1. SrPbS₂ (strontium lead sulfide) (P4/mmm): RPA@r2SCAN (remark: doubtful: it includes the strain energy of another functional's geometry) energy relative to the composition-weighted average of PbS and SrS in their Fm-3m forms -4.818 meV atom⁻¹